DFT results

W2CaPbS6 (P4/mmm, No. 123) by DFT-PBE (remark: doubtful) → density of states within about 0.2 eV of the Fermi level 0.372 states/eV per atom
SnGe2Si7 (R3m) by DFT-PBE → energy of formation 0.07 eV/atom
SnCdO2 (Pmm2, No. 25) by PBE+D3(BJ) → lattice constant a 5.633 Å, lattice constant b 5.691 Å, lattice constant c 8.251 Å, density 6.607 g/cm³, mean distance to the nearest neighbour 2.209 Å
ScTlTe2 (P4/mmm, No. 123) by DFT (r2SCAN) → mean Fermi velocity 3.665 10⁵ m/s
SnSi2Ge3 (Cc, No. 9), -0.75% (001) biaxial strain by DFT-PBE → hole mass (harmonic mean over directions) 0.080 m_e, energy relative to the unstrained cell 1.466 meV/atom, mean in-plane stress, positive in tension -1.205 GPa
SnGe2SiS5 (Cm, No. 8) by PET-OMat-S (machine-learned potential) → volume 22.5 Å³/atom
AuCu3-type In3Y (Pm-3m, No. 221) by DFT-PBEsol → energy of formation -0.49 eV/atom
Mg10TlAs (Amm2) by SevenNet-l3i5 (machine-learned potential) (remark: doubtful: it relaxed to a cell whose proportions differ from the given one's by over 8%) → energy of formation -0.04 eV/atom